First-principles data

compound	space group	system	theory	calculated smallest valence-to-conduction band gap at the same k-point [eV]
Tl4ZrSe4	C2/m, monoclinic	isolated sheet, 2-layer stack	r2SCAN+rVV10	1.326